Simulation summary

| crystal | symmetry | system | functional | remark | result |
|---|---|---|---|---|---|
| In$_3$Te (indium telluride) | R-3m | (11-20) slab, film thickness 6.2 Å | DFT (PBEsol) | - | surface energy σ 0.36 J/m^2 |
| BaSr$_3$Sb$_4$O$_{14}$ | Amm2 | - | DFT (r2SCAN) | doubtful: the cell and its end members may not have kept one structure | Sr$_2$Sb$_2$O$_7$–Ba$_2$Sb$_2$O$_7$ mixing energy (Cmcm endmembers as reference) 5.137 meV/atom |
| ScPoBr | Pmmn | 2D sheet, layer number N = 1 | r2SCAN+D3(BJ)-ATM | - | ΔE$_f$ -1.52 eV atom⁻¹ |
| Ga$_8$Al$_2$N$_4$As$_5$P | Pm | - | DFT (r2SCAN) | - | average volume per atom 17.7 Å³/atom |